| Formula | Space group | Theory | Result |
|---|---|---|---|
| Mg4Pt7Si6 | Im-3m | r2SCAN | Pt-5d N(E<sub>F</sub>) per eV per Pt atom 0.12; Si-3p N(E<sub>F</sub>) per eV per Si atom 0.10 |
| K<sub>3</sub>LiHf<sub>2</sub>S<sub>6</sub> | No. 12 | HSE06 | theoretical lowest direct bandgap 3.26 eV; theoretical band gap including spin-orbit coupling 2.96 eV; theoretical smallest same-k valence-to-conduction gap with SOC 3.26 eV |